Simulation summary

[r2SCAN] TiB2 (P6/mmm), 1/3[11-2-3](01-11) slip, d = 1.35 Å between the atomic planes on either side of the cut (remark: not checked against measurements): unstable SFE with out-of-plane relaxation only = 4548 mJ/m², normalized displacement at the GSFE curve maximum, with atoms relaxed only normal to the fault plane = 0.4, theoretical shear strength from the maximum slope of the γ-surface slip path, with relaxation only perpendicular to the slip plane = 47.58 GPa
[LDA on r²SCAN geometries] W (Pm-3n), slip by [100] on (011), between atomic planes 0.89 Å apart (remark: not checked against measurements): unstable stacking fault energy γ_usf with in-plane relaxation also allowed = 2523 mJ/m²
[LDA on r²SCAN geometries] ScN (Fm-3m), 1/2[1-10](110) slip (remark: not checked against measurements): unstable SFE with out-of-plane relaxation only = 1749 mJ/m²
[LDA on r²SCAN geometries] Zn (P6_3/mmc), 1/3[-12-10](10-10) slip (remark: not checked against measurements): unstable SFE with out-of-plane relaxation only = 688 mJ/m²